Simulation summary

| compound | symmetry | case | method | E_vac − E_F [eV] |
|---|---|---|---|---|
| Ir₅VSc₂B₂ | P4/mbm | (100) slab, terminated by B over Ir | r²SCAN | 5.05 |